With revTPSS, we obtain for MgZnY (No. 189) a ΔE_f of -0.09 eV/atom.

With rVV10, we obtain for ZrWSe4 (No. 10) an incompressibility of 41 GPa.

Calculations on LiCu2BiS4 (No. 121) with HSE06 yield a V/N of 21.1 Å^3/atom.

With HSE12s, we obtain for rhombohedral BaBiO3 (R-3) a calculated band gap E_g of 1.00 eV.

With DD-r²SCANH, we obtain for ZnIn2Te4 (I-4) (on the lattice of CdIn2Te4) a calculated band gap E_g of 1.87 eV. In experiments on unstrained ZnIn2Te4 (I-4), the band gap is 1.4 eV (indirect, photoconductivity).

With LC-ωPBE, we obtain for La2Y2O4TeSe (No. 38) (-2% biaxial strain in the (001) plane) a calculated smallest direct gap of 7.649 eV.

Calculations on Rb2Ag2SeTe (No. 187) with GGA-PBEsol yield a ΔE_f of -0.62 eV/atom.

Calculations on K2AgAuTe2 (No. 187) with GGA-PBEsol (remark: without LO-TO splitting) yield a highest Γ-point phonon frequency of 154 cm⁻¹.